First-principles data

the aqueous cleavage of the Y-O bond of Y(OH)2(H2O)-OY(OH)2(H2O) (a cluster model of Y2O3) by H2O2 (keeping its O-O bond) (3 further explicit waters, etchant at 1 mol/L, a path on which the metal first binds the new group) was studied in r2SCAN-D4/SMD//B3LYP-D4 (remark: this method missed its lab check; includes the metal's uptake of water; the metal may hold too few waters; forms with a further bridge, which can be much lower, were left out), where its Gibbs energy of the reactant complex relative to the separated reactants (25 °C) equals -59.6 kJ/mol, its Gibbs energy of the first transition state relative to the separated reactants (Y-O forms, 25 °C) equals -46.8 kJ/mol, its Gibbs energy of the first intermediate relative to the separated reactants (with the bond whole and a new group other than water on the metal, 25 °C) equals -49.9 kJ/mol, its Gibbs energy of the second transition state relative to the separated reactants (2 H transfers, 25 °C) equals -45.3 kJ/mol, its Gibbs energy of the second intermediate relative to the separated reactants (with the bond whole and a new group other than water on the metal, 25 °C) equals -87.8 kJ/mol and its Gibbs energy of the third transition state relative to the separated reactants (Y-O breaks, 25 °C) equals -41.9 kJ/mol.
the aqueous cleavage of the Si-O bond of Si(CH3)(OH)2-OSiH3 (a cluster model of a low-k organosilicate) by HO2⁻ (keeping its O-O bond) (with 3 extra explicit water molecules and 1 M etchant, via an associative route) was studied in ωB97M-V/SMD//B3LYP-D4 (remark: this method missed its lab check), where its Gibbs energy of the reactant complex relative to the separated reactants (25 °C) equals -9.2 kJ/mol, its Gibbs energy of the first transition state relative to the separated reactants (Si-O forms, 25 °C) equals 26.9 kJ/mol, its Gibbs energy of the intermediate relative to the separated reactants (adduct, 25 °C) equals 18.5 kJ/mol, its Gibbs energy of the second transition state relative to the separated reactants (Si-O breaks, 25 °C) equals 50.6 kJ/mol and its Gibbs energy of the product complex relative to the separated reactants (25 °C) equals 6.6 kJ/mol.
the scission of the Si-N bond of Si(NH2)(OH)2-N(SiH3)2 (a Si3N4 model cluster) by HF2⁻ in aqueous solution (with 3 extra explicit water molecules and 1 M etchant, via an associative route) was studied in PBE0-D3(BJ)/SMD//B3LYP-D4 (remark: this method missed its lab check), where its Gibbs energy of the reactant complex relative to the separated reactants (25 °C) equals 4.3 kJ/mol, its Gibbs energy of the first transition state relative to the separated reactants (Si-F forms, 25 °C) equals 41.6 kJ/mol, its Gibbs energy of the first intermediate relative to the separated reactants (adduct, 25 °C) equals -5.1 kJ/mol, its Gibbs energy of the second transition state relative to the separated reactants (Si-F forms, 25 °C) equals 27.3 kJ/mol, its Gibbs energy of the second intermediate relative to the separated reactants (adduct, 25 °C) equals -10.9 kJ/mol and its Gibbs energy of the third intermediate relative to the separated reactants (adduct, 25 °C) equals 41.8 kJ/mol.
Within ωB97M-V/C-PCM//B3LYP-D4, the Si–F cleavage reaction of SiH3-F with OH⁻ in water (with 3 extra explicit water molecules and 1 M etchant, via an associative route) (remark: this method missed its lab check) is found to have a Gibbs energy of the reactant complex relative to the separated reactants (25 °C) of 34.8 kJ/mol, a Gibbs energy of the intermediate relative to the separated reactants (adduct, 25 °C) of -30.0 kJ/mol, a Gibbs energy of the second transition state relative to the separated reactants (Si-F breaks, 25 °C) of -14.6 kJ/mol and a Gibbs energy of the product complex relative to the separated reactants (25 °C) of -33.5 kJ/mol.